First-principles data

r2SCAN gives the Zr2Ge(332) surface [I4/mcm] a specific surface energy of 1.99 J m-2. r2SCAN gives the CuAuS(100) surface [Cmcm] a specific surface energy of 0.29 J m-2. PBEsol predicts that the VPd6Al(001) surface [P4/mmm] has a specific surface energy of 1.88 J m-2. r2SCAN predicts that the Sr2CaSn5(001) surface [Cmcm] has a specific surface energy of 0.56 J m-2. r2SCAN+rVV10 gives the (0001) surface of Ni2MnTe3 [P63/mmc] a specific surface energy of 0.28 J m-2. r2SCAN gives the Ba6Ag2Zn(001) surface [Fmmm] a specific surface energy of 0.38 J m-2. r2SCAN+U gives the SrMgCrF7(10-2) surface [P2_1/c] a specific surface energy of 0.56 J m-2. r2SCAN gives the (031) surface of Sn3GeO8 [Immm] (remark: may be polar) a specific surface energy of 1.51 J m-2. PBEsol gives the Sc3AsTe2(10-1) surface [C2/m] a specific surface energy of 0.54 J m-2. r2SCAN predicts that the Zr5O2N(22-1) surface [C2/c] has a specific surface energy of 1.76 J m-2. r2SCAN gives the (001) surface of Fe7Ga [I4/mmm] a specific surface energy of 2.03 J m-2. LDA predicts that the YFe2Al10(021) surface [Cmcm] (nonmagnetic calculation) has a specific surface energy of 1.64 J m-2. r2SCAN predicts that the (11-1) surface of Sr2LuBiO6 [P21/c] has a specific surface energy of 1.19 J m-2. r2SCAN predicts that the YNi3Si2(100) surface [C2/m] has a specific surface energy of 1.79 J m-2. r2SCAN predicts that the Ca2ZnSi3(111) surface [Fmmm] has a specific surface energy of 0.77 J m-2. r2SCAN gives the AcRh6Sn4(21-31) surface [P-6m2] a specific surface energy of 1.48 J m-2. r2SCAN gives the MgAg6Sn(110) surface [P4/mmm] a specific surface energy of 0.90 J m-2. r2SCAN+rVV10 predicts that the (100) surface of Li2SnS3 [Cc] has a specific surface energy of 0.47 J m-2. r2SCAN+rVV10 gives the Cs2AgSbCl6 double perovskite(210) surface (remark: perhaps lowered by a distortion) a specific surface energy of 0.32 J m-2. r2SCAN gives the K3TbCl6(11-1) surface [P2_1/c] a specific surface energy of 0.22 J m-2. r2SCAN predicts that the (101) surface of MgZnGa2 [Pnma] (remark: perhaps lowered by a distortion) has a specific surface energy of 0.81 J m-2. r2SCAN gives the Ti2P(210) surface [Pnma] a specific surface energy of 1.96 J m-2. r2SCAN predicts that the TlMnCl3(120) surface [Pnma] has a specific surface energy of 0.25 J m-2. r2SCAN predicts that the DyNi4Si(221) surface [Cmmm] (nonmagnetic calculation) has a specific surface energy of 2.08 J m-2. r2SCAN gives the Y3As2Se(103) surface [Immm] a specific surface energy of 0.71 J m-2. r2SCAN+rVV10 gives the Tm4Bi3Te(010) surface [Cmmm] a specific surface energy of 0.70 J m-2. r2SCAN gives the (010) surface of Ba2Nb2O7 [P-1] a specific surface energy of 0.37 J m-2. r2SCAN predicts that the HfNiGa(0001) surface [P-62m] (nonmagnetic calculation) has a specific surface energy of 2.26 J m-2. r2SCAN+rVV10 gives the (112) surface of MgSnSb2 [I-42d] a specific surface energy of 0.60 J m-2. r2SCAN predicts that the (310) surface of CaP2 [I4122] (remark: perhaps lowered by a distortion) has a specific surface energy of 0.54 J m-2. r2SCAN gives the α-Ti(10-13) surface a specific surface energy of 2.20 J m-2. Experiment gives Ti (P63/mmc) a mean surface energy of 1.7 J/m². r2SCAN gives the Ag3Au2(02-1) surface [P-1] a specific surface energy of 0.92 J m-2.